First-principles data

CaSr5As4 in P-3m1 was studied in DFT (LDA), where its E_f equals -1.13 eV atom⁻¹.

tetragonal NiCuP in P4/nmm was studied in DFT-r2SCAN, where its crystallographic density Dx equals 7.056 g/cm³, its average nearest-neighbor distance ⟨dNN⟩ equals 2.269 Å, its lattice parameter a equals 3.611 Å, its c equals 5.532 Å and its average first-shell bond length around the Cu site equals 2.262 Å.

Within DFT-PBEsol, rhombohedral Al4PAs2Sb in R3m (at 3 GPa) is found to have a lowest optical-branch frequency at the BZ center (negative for an imaginary mode) of 43.42 cm^-1, a direction-averaged lattice contribution to the thermal conductivity at 300 K of 21.16 W/(m K), a phonon thermal conductivity κph in the plane normal to c at 300 K of 25.63 W/(m K) and a directionally averaged lattice thermal conductivity at 300 K without isotope scattering of 21.31 W/(m K).

Within DFT-r2SCAN, BeCd3SeTe3 in R3m is found to have an atomic volume of 30.7 Å³/atom.